Calculated properties

Task: estimate the PBEsol result for orthorhombic MgAgZn2 (Cmmm) (remark: without LO-TO splitting).
Answer: highest-frequency Γ mode without LO–TO splitting 278 cm⁻¹

Q: What does PBEsol give for monoclinic GaAlBiSb (Cc) (+1.5% shear strain between [001] and [010]) (remark: without LO-TO splitting)?
A: The highest-frequency Γ mode without LO–TO splitting is 303 cm⁻¹.

Task: estimate the PBEsol result for trigonal Ag2GaTlO4 (P-3m1).
Answer: computed energy band gap 0.00 eV

Task: estimate the rev-vdW-DF2 result for SrAu2Zn2 (I4/mmm).
Answer: atomic volume 21.6 A^3/atom

Q: What does PET-OMat-S (machine-learned potential) give for tetragonal Mn2CdGe (I4mm)?
A: The bulk modulus is 39 GPa.

Q: What does MS-B86bl give for tetragonal Mg4AlSn (P4/mmm)?
A: The near-Fermi-level density of states (DOS, window half-width ≈ 0.2 eV) is 0.343 states/eV per atom.

Q: What does PBEsol give for monoclinic Sc5Rh (C2/m)?
A: The near-Fermi-level density of states (DOS, window half-width ≈ 0.2 eV) is 1.277 states/eV per atom, the Voigt–Reuss–Hill shear modulus is 36.99 GPa, the E_VRH is 93.99 GPa, the ν (Hill average) is 0.271, the speed of sound (longitudinal, polycrystalline) is 5.243 km s⁻¹ and the polycrystalline shear wave velocity is 2.941 km s⁻¹.

Task: estimate the SevenNet-l3i5 (machine-learned potential) result for monoclinic Mg4TaNbN6 (Cm) (at 10 GPa).
Answer: atomic volume 11.8 A^3/atom

Q: What does r2SCAN give for zincblende InSb (F-43m)?
A: The orientation-averaged phonon thermal conductivity at room temperature is 15.89 W/(m·K) and the directionally averaged lattice thermal conductivity at room temperature without isotope scattering is 16.00 W/(m·K).
Experimentally, it has a thermal conductivity of 17 W/(m K) (zincblende, 298 K).

Task: estimate the TPSS result for cubic NbIrCuAl (F-43m).
Answer: atomic volume 14.6 A^3/atom

Task: estimate the PET-OMat-S (machine-learned potential) result for rhombohedral Sn2Ge3SSe4 (R3m).
Answer: Voigt–Reuss–Hill shear modulus 18.60 GPa, E_VRH 47.08 GPa, elastic tensor component C11 75.01 GPa, elastic tensor component C12 21.76 GPa, elastic tensor component C13 24.68 GPa and elastic tensor component C33 32.94 GPa

Q: What does GFN1-xTB (tight binding) give for monoclinic Pb5SnTe6 (C2/m)?
A: The atomic volume is 29.2 A^3/atom.

Q: What does PBEsol give for Sr3Sc2O5S (P4/mmm) (+2.25% biaxial strain in the (001) plane)?
A: The elastic strain energy is 11.46 meV/atom and the average in-plane stress (σxx + σyy)/2 (tensile > 0) is 5.027 GPa.

Q: What does r2SCAN-L give for trigonal CoNiCuAl2 (P3m1)?
A: The near-Fermi-level density of states (DOS, window half-width ≈ 0.2 eV) is 0.572 states/eV per atom.

Task: estimate the HSE06+D3(BJ) result for trigonal ZrTi2Se6 (P-3m1) (-1.2% uniaxial strain along [1-100]).
Answer: computed energy band gap 0.00 eV

Task: estimate the r2SCAN result for Zn3STe2 (Imm2).
Answer: ΔHf -0.67 eV per atom